Σ5 (001) twist grain boundary in fcc Cu; DFT-PBEsol (remark: not checked against measurements); work of separation per unit area 2.80 J/m²
otherwise H-covered Si0.5Ge0.5(001)-2×1, band of the rock of SiH3 bonded to Si (mixed with the motion of the slab's own bonds; 4 modes per cell) at the reacting site after the step Si2H6(g) → SiH3* + SiH3* (at the two atoms of one dimer (bare Si and bare Si)), 2.5 nm² cell; rev-vdW-DF2 (remark: the product may have lower forms); harmonic vibrational frequency (intensity-weighted average) 499 cm⁻¹
amorphous phase of In-Ga-Zn-O with 1:3:2 cation stoichiometry, In atom (bonded to 5 O at 2.05 to 2.28 Å), no defects, quench #1; DFT-r2SCAN (remark: such values missed their lab check, which had only other elements; a learned potential made the glass); ¹¹⁵In quadrupolar coupling constant C_Q -169 MHz; electric field gradient asymmetry parameter 0.53
reaction Si2H6* + Cl* → SiH3SiH2* + HCl* on Sc/Si-terminated ScSi(010) (axes c < a < b); harmonic transition-state theory on RPBE//rev-vdW-DF2 (remark: the program warned about an electronic state; a reactant or product has no intact minimum); common logarithm of the rate constant of the forward reaction in s⁻¹ per site, at 200 °C and unit coverages -15.4; common logarithm of the rate constant of the forward reaction in s⁻¹ per site, at 300 °C and unit coverages -10.3; common logarithm of the rate constant of the forward reaction in s⁻¹ per site, at 400 °C and unit coverages -6.8
(101) surface of α-cristobalite SiO$_2$ with a single-silanol density of 4.9 nm⁻², etch step (*O)3Si(OCH3) + HF(g) → (*O)3SiF + CH3OH(g) (HF replacing OCH3), periodic slab with a lateral area of 1.63 nm²; transition-state theory on rev-vdW-DF2//r2SCAN+rVV10 (remark: r2SCAN+rVV10 missed its lab check on barriers); log₁₀[r(1 Torr, 250 °C)/s⁻¹] for reaction from the gas phase (r per free site) -3.0; log₁₀[r(1 Torr, 600 °C)/s⁻¹] for reaction from the gas phase (r per free site) -1.0; log₁₀[k(25 °C)/s⁻¹] for reaction from the adsorbed complex -7.2; log₁₀[k(250 °C)/s⁻¹] for reaction from the adsorbed complex 1.2; log₁₀[k(600 °C)/s⁻¹] for reaction from the adsorbed complex 5.6
c-boron nitride, substitutional phosphorus on the boron site ($\mathrm{P_{B}}$), charge state +2; DFT-HSE06; d(P–N) for the 4 closest N atoms 1.62 Å; radial force constant k$_r$ between P and each of its 4 nearest N neighbours 25.5 eV/Å²
otherwise H-terminated 4H-SiC(0001), reaction CH3* + H* → CH2* + H2(g) (elimination from an adsorbed fragment; the group's H leaves with the other site's H, and its C atom bonds to that site) at two neighbouring top atoms (Si-CH3 and Si-H), periodic cell with a 0.98 nm² cross section; transition-state theory on HSE06-D3(BJ)//r2SCAN+rVV10 (remark: not checked against measurements); lg(k/s⁻¹) for passage through the transition state at 1100 °C -0.6; lg(k/s⁻¹) for passage through the transition state at 1350 °C 1.5; lg(k/s⁻¹) for passage through the transition state at 1600 °C 3.1
dissociative electron attachment to gas-phase AsH$_2$I yielding I⁻ and AsH$_2$; B2GP-PLYP-D3(BJ)//ωB97X-D3(BJ) (remark: not checked against measurements); E$_{th}$ (thermochemical, 0 K) -0.89 eV